{"formula": "Cu2O(111) (clean surface)", "case": "surface Cu atom (bonded to O, and to S of the adsorbate; 0.6 Å below the adsorbate-free surface's top heavy atom) beside intact adsorbed EtSH, 0.81 nm⁻² coverage", "xc": "r2SCAN on r2SCAN+rVV10 geometries", "remark": "another termination may be more stable; the surface is metastable, as it has a lower form", "initial-state Bader charge of Cu (no core hole) [e]": 0.45, "Bader atomic charge q(Cu) in the core-hole final state, hole charge counted [e]": 1.00}